Simulation summary

Formula & Symmetry & Method & ε2^inter(0.5 eV) & ε2^inter(0.75 eV) & ε2^inter(1 eV) & ε2^inter(1.25 eV) & ε2^inter(1.5 eV) & ε2^inter(2 eV) \\
\hline
CaAg7Al5 & Imm2 & r²SCAN & 119 & 63 & 46 & 39 & 29 & 22 \\